Computed values

HSE gives Mg on the Si site neighboring O on the C site in 4H-SiC (space group P6_3mc) (4H polytype, charge -1, spin 1/2, on the hexagonal site of C and the quasi-cubic site of Si, about Cs symmetry, nucleus: C with 4 Si at 1.88 to 1.89 Å, 4.45 Å from the atom with the most spin, mean of 2 alike) a smallest-magnitude principal component of the carbon-13 HFC tensor of 22.0 MHz, a ¹³C hyperfine tensor eigenvalue with the second-largest absolute value of 22.1 MHz, a largest-magnitude principal value of the ¹³C hyperfine tensor of 27.1 MHz and a core contribution to A_iso(¹³C) of -1.31 MHz.
LAK with a full core hole on r²SCAN geometries gives an O atom (neighbours Ga at 1.82 Å (which has 4 O), In at 2.11 Å (5 O), In at 2.12 Å (6 O); 2.75 Å from the defect) at an O vacancy (charge +2; the missing O was bonded to 1 In and 2 Ga; nearest metals In at 2.2 Å, Ga at 2.4 Å, Ga at 3.2 Å, In at 3.7 Å and Ga at 3.8 Å) in amorphous indium gallium zinc oxide with an atomic ratio of In:Ga:Zn = 3:2:1 (1 eV broadening, energy scale calibrated to ZnO's measured peak) (remark: such values missed their lab check; a learned potential made the glass) a photon energy at which the O K-edge absorption cross section first reaches 0.25 Mb of 531.77 eV, a center of mass of the O K-edge XAS spectrum between 528 and 548 eV of 538.41 eV, an O K-edge NEXAFS peak position (1st of 3) of 533.9 eV, an energy position of oxygen K-edge XANES peak 2 of 3 of 541.0 eV and an O K-edge XANES peak position (peak 3 of 3) of 546.4 eV.
r²SCAN+rVV10 gives Ta(NMe2)5 adsorbed on bare β-Si3N4(0001) (coverage 0.67 per nm², reacted: split into TaC8H23N4 (on N and Si), H (on N) and C2H6N (on Si), 1 Ta-N and 1 C-H bonds opened) (remark: not checked against measurements; the surface is metastable, as it has a lower form; other products may be lower) an energy of reactive adsorption from the gas phase, negative for exothermic adsorption of -5.74 eV.
r²SCAN gives Mg on the Ga site neighboring an interstitial Li atom in ZB GaAs (charge 0, C2v symmetry, local vibrational mode: the highest of 6, shared by the defect's Mg and Li) a harmonic frequency shift on replacing the defect's ⁷Li with ⁶Li of 24.9 cm^-1 and a harmonic isotopic frequency shift on replacing ²⁴Mg with ²⁶Mg at the defect's Mg site of -2.1 cm^-1.
transition-state theory on rev-vdW-DF2 predicts that a single Rh adatom on bare β-Mo2N(001) (remark: the same calculation in r2SCAN+rVV10 missed its lab check on barriers) has a hopping rate per path in the easiest direction at 25 °C of 7.9e-07 s⁻¹, a hopping rate per path in the easiest direction at 100 °C of 0.0035 s⁻¹, a hopping rate per path in the easiest direction at 250 °C of 51 s⁻¹ and a hopping rate per path in the easiest direction at 400 °C of 10000 s⁻¹.
r²SCAN+rVV10 predicts that one He atom in amorphous silicon nitride with excess silicon and 13 at.% incorporated H (SiN:H, simulated as Si52N56H16) (at one cell's bottleneck, in a ring of 4 Si and 4 N atoms, centred 1.87 Å from the nearest atom of the undisturbed glass, closest contact He to N 2.01 Å) (remark: not checked against measurements; the glass is a bond-switching model) has an energy barrier for permeation from the gas phase to the highest saddle point on the most favourable path through the glass of 2.07 eV, a diffusion barrier (highest point on the lowest-barrier path through the glass, relative to the lowest-energy site) of 2.12 eV and a ZPE correction to the activation energy of permeation of 0.10 eV.
HSE06 on r²SCAN geometries predicts that In_Mg-doped MgZnO2 (Pmc21) at 12.5% site fraction, 2.6×10²¹ In/cm³ (ordered alloy, periodic array of neutral dopants, at the undoped r2SCAN lattice, no spin-orbit coupling) (remark: this method missed its lab check; the Fermi level is uncertain) has a Fermi level position above the VBM of 4.658 eV and a blue shift of the absorption edge of 0.842 eV.
TASK predicts that N on C's site near the interface of nitrided SiO2 on the polar faces of 4H-SiC (1.4 Å into the 4H-SiC from interface 1, the Si face, (0001), of 4H-SiC against nitrided SiO2) (remark: one site in one model; the same calculation in HSE06 missed its lab check) has a +1/-1 CTL referenced to the 4H-SiC VBM of 2.80 eV.